DFT results

1. Ta2O5 (C2/m), (001) plane strained biaxially by -0.5%: LDA longest Ta bond length in the first coordination shell 2.144 Å, relative change in the (001) interplanar spacing 0.581 %